DFT results

crystal & case & method & remark & result \\
\hline
amorphous HfO₂ with 6.7 OH per 100 Å² of surface & reaction O-[C4H12NSi]* + MoCl5 → O-MoCl4* + [C4H12NSi]Cl at a full inhibitor layer of bis(dimethylamino)dimethylsilane (bound by SiMe2(NMe2)2 + H* → SiC4H12N* + C2H7N; 1.7 per nm²), less one molecule per cell,, 1.19 nm² surface unit cell & optB88-vdW//r2SCAN+rVV10 & not checked against measurements; its electronic state is in doubt; one patch of a glass that a learned potential made & activation barrier (from the adsorbed state) 0.83 eV \\
β-Si3N4(0001) with 6.0 Si-H and 6.0 NH per nm² & reaction MoF6 → MoF5* + F* (opening one of the surface's Si-N bonds), 1.50 nm² cell & rev-vdW-DF2//r2SCAN+rVV10 & r2SCAN+rVV10 missed its lab check on barriers; includes a rearrangement of the surface; the adsorbed molecule has a nearly broken bond; the path was followed in a higher electronic state & activation barrier (from the adsorbed state) 2.68 eV \\
TiN(111) with a full monolayer of O at the next-layer N lattice sites and 1/3 ML H bonded to O & reaction Ru(PhEt)(Et-chd) → C16H21Ru* + H* (by C-H scission; Ru(PhEt)(Et-chd) = (1-ethyl-1,4-cyclohexadiene)(ethylbenzene)ruthenium), 0.93 nm² surface unit cell & optB88-vdW//r2SCAN+rVV10 & r2SCAN+rVV10 missed its lab check on barriers; crowded by its periodic images & activation barrier (from the adsorbed state) 3.08 eV; transition-state energy (relative to the separated reactants) 1.48 eV \\
α-cristobalite SiO₂(101) slab terminated by single silanols at a coverage of 4.9 nm⁻² & reaction O-H* + Hf(MeCp)2Me(OMe) → O-Hf(MeCp)2(OMe)* + CH4 (Hf(MeCp)2Me(OMe) = methoxo(methyl)bis(methylcyclopentadienyl)hafnium), 1.63 nm² surface unit cell & r2SCAN+rVV10 & this method missed its lab check on barriers & activation barrier (from the adsorbed state) 0.85 eV; transition-state energy (relative to the separated reactants) -0.28 eV \\